DFT results

Within r2SCAN meta-GGA, the (100) surface of LuYO2(O2) [Cm] (ending in O over O and Lu, from the bulk band edges) is found to have an electron affinity of 2.41 eV.
A C-on-Si substitution in beta-N4Si3 was studied in HSE06 hybrid DFT (remark: C_Si(-4) can rearrange into a lower defect; some electrons of C_Si(-4) may be the host's own; C_Si(-4) may not be converged), where its metastable transition level above valence band (-3/-4) equals 5.39 eV and its metastable transition level below conduction band (-3/-4) equals 0.39 eV.
A Li interstitial defect in orthorhombic CaH2 was studied in HSE06 hybrid DFT, where its transition level above valence band (+1/0) equals 3.97 eV and its transition level below conduction band (+1/0) equals 0.09 eV.
A C-on-O substitution in Ca3O6Te [P21/c, no. 14] (site 4e at 0.26 0.73 0.43) was studied in r2SCAN with HSE06 band edges, where its emission width at 300 K (electron capture at charge +4) equals 0.76 eV.
Within r2SCAN+rVV10, the (001) surface of InAlBi2 [I-42d] (ending in half a plane of Bi over InAl) is found to have a surface energy of 0.69 J/m².
Within r2SCAN with HSE06 band edges, a S-on-F substitution in F7K3Zn2 [I4/mmm, no. 139] (site 4e at 0 0 0.31) (remark: further charges may be stable) is found to have a unpaired electrons (charge +1) of 0.00, a unpaired electrons (charge 0) of 1 and a unpaired electrons (charge -1) of 0.00.
Paired Nb-on-Sr and Sr-on-Nb antisites in Nb5O17Sr5 [Pnnm, no. 58] (charge: 0) was studied in r2SCAN meta-GGA, where its energy to exchange two nearby atoms equals 3.29 eV.
The (011) face of PdS4U2 [Fdd2, no. 43] (S-terminated, with S and U beneath, from the bulk band edges) was studied in r2SCAN meta-GGA, where its electron affinity equals 4.85 eV.
Within HSE06 hybrid DFT, a F-on-Se substitution in wurtz-stannite Cu2HgSe4Si (site 4b at 0.23 0.16 0.36) is found to have a transition level above valence band (+1/0) of 1.05 eV and a transition level below conduction band (+1/0) of 0.00 eV.
Within r2SCAN+rVV10 with HSE06 band edges, Pb on Bi's site in BiSbTe3 [P2/m] (in the growth that favours it most) is found to have a formation energy with Fermi level at valence band top (charge 0) of 0.30 eV and a formation energy with Fermi level at valence band top (charge -1) of 0.30 eV.
A defect pair of a Li-on-Ga substitution and a C-on-O substitution in β-Ga2O3 [C2/m, no. 12] was studied in r2SCAN meta-GGA (remark: C_O–Li_Ga(-1) has rearranged away from the named sites; C_O–Li_Ga(-2) has rearranged away from the named sites), where its transition level above valence band (-1/-2) equals 2.82 eV.
The (0001) face of Al4C6Zr3 [R-3m, no. 166] (Al-terminated, with C beneath) was studied in r2SCAN meta-GGA, where its work function equals 4.29 eV.